DFT results

With r²SCAN, we obtain for Nb substituting for Cr in V4CrMn3 (space group P4/mmm) (1 in 4) (remark: doubtful: the average over energy may be far from the value at the Fermi level itself, and can even change the other way) a density of states within about 0.4 eV of the Fermi level of 0.537 states/eV per atom.